Simulation summary

At the r²SCAN level, SrLaAuSi3 (Fmmm) shows a G of 56 GPa and a Young's modulus E of 137 GPa.

According to r2SCAN+rVV10, Ca$_3$Bi$_2$O (Cmcm) has a G of 26 GPa and a Young's modulus E of 65 GPa.

According to r²SCAN, MgCdSi$_2$Sb$_4$ (I$\bar{4}$) has a G of 24 GPa and a Young's modulus E of 63 GPa.

At the r²SCAN level, TiNbN$_2$ (P4/mmm) shows a G of 173 GPa and a Young's modulus E of 437 GPa.

According to r2SCAN+rVV10, SrIn$_2$Se$_4$ (Fddd) has a G of 19 GPa and a Young's modulus E of 48 GPa.

At the r2SCAN+rVV10 level, Mo3ReSb4O4F36 (P1) shows a G of 10 GPa and a Young's modulus E of 26 GPa.

According to r²SCAN, Sc$_3$HfSi$_8$ (Pmm2) has a G of 82 GPa and a Young's modulus E of 194 GPa.

According to r2SCAN+D4, CuPt$_2$Te$_6$ (P$\bar{3}$1m) has a G of 33 GPa and a Young's modulus E of 82 GPa.

At the r2SCAN+rVV10 level, Ba$_4$In$_2$Te$_2$S$_5$ (P4/mbm) shows a G of 22 GPa and a Young's modulus E of 55 GPa.

At the r²SCAN level, Ni3Zn (P63/mmc) shows a G of 72 GPa and a Young's modulus E of 192 GPa.

According to r²SCAN, YRh$_4$Ge$_6$ (I$\bar{4}$2m) has a G of 63 GPa and a Young's modulus E of 166 GPa.

At the r2SCAN+D4 level, LiC$_5$O$_4$NH$_8$ (P1) shows a G of 14 GPa and a Young's modulus E of 38 GPa.

At the r2SCAN+rVV10 level, SnGe$_4$Te$_4$Se (R3m) shows a G of 27 GPa and a Young's modulus E of 65 GPa.

At the r²SCAN level, SrAl2Si2O8 (P-3c1) shows a G of 44 GPa and a Young's modulus E of 114 GPa.

At the r2SCAN+D4 level, Sb$_8$Te$_9$ (R$\bar{3}$m) shows a G of 19 GPa and a Young's modulus E of 48 GPa.

At the r²SCAN level, Zr$_2$O (P312) shows a G of 83 GPa and a Young's modulus E of 214 GPa.